Computed values

- substrate-free ZrO2 film with a thickness of 7 cation layers, cut parallel to the (101) plane of the polar Pca21 crystal, polar axis c, bare: r2SCAN+rVV10 (remark: not checked against measurements; it may have no barrier to the lower form; only metastable) polar displacement in the film's middle as a share of the bulk's (along the bulk's direction) 83 %, polar displacement of the cations relative to the anions in the film's middle (in-plane magnitude) 0.274 Å, polar displacement of the cations relative to the anions in the film's middle (toward the positive face) 0.076 Å
- substrate-free HfO2 film with a thickness of 6 cation layers, cut parallel to the (100) plane of the polar Pca21 crystal, polar axis c, with 2 HCl taken up on each face per 25 Å² cell: r2SCAN+rVV10 (remark: not checked against measurements) polar displacement in the film's middle as a share of the bulk's (along the bulk's direction) 95 %, polar displacement of the cations relative to the anions in the film's middle (in-plane magnitude) 0.274 Å, polar displacement of the cations relative to the anions in the film's middle (out-of-plane magnitude) 0.000 Å